Simulation summary

Compound & Space group & Functional & Formation energy per atom [eV per atom] \\
\hline
Ge2 Si1 Sr2 & P$\bar{1}$ & DFT (r2SCAN) & -0.6 \\
Cl1 N2 S3 & Pbca & r2SCAN+rVV10 & 0.2 \\
Al5 Os8 Re2 Ta5 & P4/mmm & DFT (r2SCAN) & -0.6 \\
La1 P2 V1 & C2/c & r2SCAN+rVV10 & -1.3 \\
La3MoAs5 & P4bm & r2SCAN+rVV10 & -1.2 \\
Ca1 La3 Mg5 & P$\bar{6}$m2 & DFT (r2SCAN) & -0.1 \\
MnCoIr2 & P4/mmm & DFT (r2SCAN) & -0.2 \\
P4 Sr3 Y2 & I4/mmm & DFT (r2SCAN) & -1.3 \\
Cu1 Rh1 Ta1 & Cmcm & DFT (r2SCAN) & -0.3 \\
Bi1 Cd1 Na1 & F$\bar{4}$3m & r2SCAN+rVV10 & -0.3 \\
Al2 O5 Sn1 Zn1 & Pca2$_{1}$ & r2SCAN+rVV10 & -2.5 \\
BaCuO$_{2}$ (barium cuprate) & C2 & r2SCAN+U+rVV10 & -1.6 \\